Q: What does r2SCAN meta-GGA give for orthorhombic HoNiGa4 in Cmcm, orthorhombic?
A: The ħω_p is 4.83 eV, the vF,rms is 7.09 ×10⁵ m/s, the ρλ is 16.1 ×10⁻¹⁶ Ω m², the plasma frequency along the direction where it is lowest is 3.62 eV, the max. plasma freq. is 5.57 eV and the product of resistivity and electron mean free path along the most favourable axis is 12.8 ×10⁻¹⁶ Ω m².

Task: estimate the r2SCAN meta-GGA result for tetragonal La2Ag3Zn4Ga in P-4m2, tetragonal.
Answer: ħω_p 3.88 eV, vF,rms 4.12 ×10⁵ m/s, ρλ 14.5 ×10⁻¹⁶ Ω m², plasma frequency along the direction where it is lowest 2.33 eV, max. plasma freq. 4.46 eV and product of resistivity and electron mean free path along the most favourable axis 11.2 ×10⁻¹⁶ Ω m²

Task: estimate the r2SCAN meta-GGA result for orthorhombic LaMg5 in Cmmm, orthorhombic.
Answer: ħω_p 3.94 eV, vF,rms 5.02 ×10⁵ m/s, ρλ 16.9 ×10⁻¹⁶ Ω m², plasma frequency along the direction where it is lowest 3.52 eV, max. plasma freq. 4.33 eV and product of resistivity and electron mean free path along the most favourable axis 13.5 ×10⁻¹⁶ Ω m²

Task: estimate the r2SCAN meta-GGA result for cubic TlTe2O6 in Fd-3m, cubic.
Answer: ħω_p 1.40 eV, vF,rms 6.07 ×10⁵ m/s and ρλ 160 ×10⁻¹⁶ Ω m²

Q: What does r2SCAN meta-GGA give for monoclinic Ag5Zn2 in C2/c, monoclinic?
A: The ħω_p is 7.49 eV, the vF,rms is 12.1 ×10⁵ m/s, the ρλ is 11.2 ×10⁻¹⁶ Ω m², the plasma frequency along the direction where it is lowest is 6.34 eV, the max. plasma freq. is 8.24 eV and the product of resistivity and electron mean free path along the most favourable axis is 9.42 ×10⁻¹⁶ Ω m².

Task: estimate the r2SCAN meta-GGA result for Sc5AgAu4 in P4/mmm.
Answer: ħω_p 5.27 eV, vF,rms 5.88 ×10⁵ m/s, ρλ 10.7 ×10⁻¹⁶ Ω m², plasma frequency along the direction where it is lowest 4.63 eV, max. plasma freq. 5.57 eV and product of resistivity and electron mean free path along the most favourable axis 9.68 ×10⁻¹⁶ Ω m²

Task: estimate the r2SCAN meta-GGA result for Y4Co3C5 in C2/m.
Answer: ħω_p 1.87 eV, vF,rms 2.44 ×10⁵ m/s, ρλ 39.0 ×10⁻¹⁶ Ω m², plasma frequency along the direction where it is lowest 1.42 eV, max. plasma freq. 2.47 eV and product of resistivity and electron mean free path along the most favourable axis 26.6 ×10⁻¹⁶ Ω m²

Task: estimate the r2SCAN meta-GGA result for monoclinic Ag6Ga5Al in C2/m, monoclinic.
Answer: ħω_p 8.00 eV, vF,rms 11.5 ×10⁵ m/s, ρλ 9.20 ×10⁻¹⁶ Ω m², plasma frequency along the direction where it is lowest 6.89 eV, max. plasma freq. 8.51 eV and product of resistivity and electron mean free path along the most favourable axis 7.87 ×10⁻¹⁶ Ω m²

Task: estimate the r2SCAN meta-GGA result for cubic FePtAl2 in Fm-3m, cubic.
Answer: ħω_p 2.66 eV, vF,rms 3.44 ×10⁵ m/s and ρλ 25.6 ×10⁻¹⁶ Ω m²

Task: estimate the r2SCAN meta-GGA result for orthorhombic VCr2C2 in Cmcm, orthorhombic.
Answer: ħω_p 2.61 eV, vF,rms 2.04 ×10⁵ m/s, ρλ 15.8 ×10⁻¹⁶ Ω m², plasma frequency along the direction where it is lowest 2.16 eV, max. plasma freq. 3.23 eV and product of resistivity and electron mean free path along the most favourable axis 11.1 ×10⁻¹⁶ Ω m²

Q: What does r2SCAN meta-GGA give for LaCu4 in I-4m2?
A: The ħω_p is 1.84 eV, the vF,rms is 2.29 ×10⁵ m/s, the ρλ is 35.7 ×10⁻¹⁶ Ω m², the plasma frequency along the direction where it is lowest is 1.82 eV, the max. plasma freq. is 1.88 eV and the product of resistivity and electron mean free path along the most favourable axis is 32.9 ×10⁻¹⁶ Ω m².

Q: What does r2SCAN meta-GGA give for hexagonal Zr4SnGeC2 in P-6m2, hexagonal?
A: The ħω_p is 4.04 eV, the vF,rms is 5.78 ×10⁵ m/s, the ρλ is 19.0 ×10⁻¹⁶ Ω m², the plasma frequency along the direction where it is lowest is 1.85 eV, the max. plasma freq. is 4.78 eV and the product of resistivity and electron mean free path along the most favourable axis is 14.0 ×10⁻¹⁶ Ω m².

Task: estimate the r2SCAN meta-GGA result for rhombohedral Mg6PdPt in R-3m, rhombohedral.
Answer: ħω_p 6.90 eV, vF,rms 9.96 ×10⁵ m/s, ρλ 10.7 ×10⁻¹⁶ Ω m², plasma frequency along the direction where it is lowest 6.56 eV, max. plasma freq. 7.07 eV and product of resistivity and electron mean free path along the most favourable axis 10.1 ×10⁻¹⁶ Ω m²

Q: What does r2SCAN meta-GGA give for Ba3Au4Sn2 in C2/m?
A: The ħω_p is 2.64 eV, the vF,rms is 3.51 ×10⁵ m/s, the ρλ is 31.2 ×10⁻¹⁶ Ω m², the plasma frequency along the direction where it is lowest is 1.28 eV, the max. plasma freq. is 3.50 eV and the product of resistivity and electron mean free path along the most favourable axis is 18.2 ×10⁻¹⁶ Ω m².

Task: estimate the r2SCAN meta-GGA result for orthorhombic Cu3Si in Pmm2, orthorhombic.
Answer: ħω_p 7.42 eV, vF,rms 9.83 ×10⁵ m/s, ρλ 9.02 ×10⁻¹⁶ Ω m², plasma frequency along the direction where it is lowest 7.07 eV, max. plasma freq. 7.60 eV and product of resistivity and electron mean free path along the most favourable axis 8.53 ×10⁻¹⁶ Ω m²

Task: estimate the r2SCAN meta-GGA result for tetragonal Y2Au4AlSi3 in P-4m2, tetragonal.
Answer: ħω_p 4.01 eV, vF,rms 7.08 ×10⁵ m/s, ρλ 22.4 ×10⁻¹⁶ Ω m², plasma frequency along the direction where it is lowest 2.99 eV, max. plasma freq. 4.43 eV and product of resistivity and electron mean free path along the most favourable axis 18.7 ×10⁻¹⁶ Ω m²